Simulation summary

PET-OMat-S (machine-learned potential) predicts that manganese incorporated on the rhodium sublattice (Mn_Rh) in Rh2CrSe4 (P-1, no. 2) (1 in 8) has a substitution energy of -0.27 eV.

r2SCAN predicts that a neutral Ti vacancy (6-fold site) in Ti2Te3 (R-3) (30-atom cell, Te-rich) has a formation energy of -0.51 eV.

PBEsol gives SrTeH6 (C2/m, no. 12) a largest normal-mode wavenumber at the simulation cell's Brillouin-zone center of 1624 1/cm.

WC gives the (101) surface plane of CuRhHf4 (P4/mmm, no. 123) (12.2 Å film) (remark: doubtful: it includes the strain energy of another functional's geometry) a surface energy of 2.48 J/m2.

HSE06 predicts that the (001) surface of ZrWGe (Pnma) (12.4 Å film) (remark: doubtful: it includes the strain energy of another functional's geometry) has a surface energy of 2.47 J/m2.

r2SCAN predicts that the (11-20) surface plane of SnMn2F6 (P-31m, no. 162) (8.3 Å film) has a largest single-site spin moment (m_max) of 4.389 Bohr magnetons.

optB88-vdW gives Fe substituting for W (6-fold site) in NbWS3Te (Pmm2) (25% Fe) a near-Fermi-level density of states (DOS, window half-width ≈ 0.4 eV) of 0.425 states/eV per atom.

PET-OMat-S (machine-learned potential) gives Zn2NiPd3 (Cmmm, no. 65) a ΔHf of -0.38 eV atom⁻¹.

PBEsol predicts that a neutral vacancy on the indium sublattice (V_In) in InTi5 (P-62m, no. 189) (36-atom cell) has a near-Fermi-level density of states (DOS, window half-width ≈ 0.4 eV) of 1.271 states/eV per atom.

r2SCAN-L predicts that a neutral vacancy on the copper sublattice (V_Cu) in Cu4AuHf (F-43m, no. 216) (24-atom cell, from the pure elements) (remark: doubtful: it includes the strain energy of another functional's geometry) has a formation energy of 0.77 eV.

HSE06 gives MoZrHfN3 (P-6m2, no. 187) a near-Fermi-level density of states (DOS, window half-width ≈ 0.4 eV) of 0.421 states/eV per atom.

r2SCAN+SOC predicts that a neutral vacancy on the zinc sublattice (V_Zn) in Al6Zn2Sr (P4/mmm, no. 123) (36-atom cell) has a near-Fermi-level density of states (DOS, window half-width ≈ 0.4 eV) of 0.397 states/eV per atom.